{"formula": "Al4Sb3As", "sg": "P-43m, No. 215", "case": "titanium-for-aluminum substitution, ordered compound, μ_i set to the pure elements", "xc": "DFT-HSE06", "remark": "a hybrid suits this metal reservoir poorly; not checked against measurements", "ΔH_f (E_F = E_VBM + E_g/2) [eV]": 0.66, "equilibrium charge state for a mid-gap Fermi level [e]": 0.00, "defect formation energy ΔH_D,q (q = +1, E_F = E_V) [eV]": 0.51, "defect formation energy ΔH_D,q (q = 0, E_F = E_V) [eV]": 0.66, "defect formation energy ΔH_D,q (q = -1, E_F = E_V) [eV]": 1.70}
{"formula": "HfSiO4", "sg": "I41/amd, No. 141", "case": "titanium at an interstitial site, Δμ_i = 0 for all elements, relative to the elemental phases", "xc": "DFT-HSE06", "remark": "a lower state may be missing; a hybrid suits this metal reservoir poorly; not checked against measurements", "ΔH_f (E_F = E_VBM + E_g/2) [eV]": 1.90, "equilibrium charge state for a mid-gap Fermi level [e]": 2, "defect formation energy ΔH_D,q (q = +4, E_F = E_V) [eV]": -10.80, "defect formation energy ΔH_D,q (q = +3, E_F = E_V) [eV]": -8.74, "defect formation energy ΔH_D,q (q = +2, E_F = E_V) [eV]": -5.34, "defect formation energy ΔH_D,q (q = +1, E_F = E_V) [eV]": -0.45}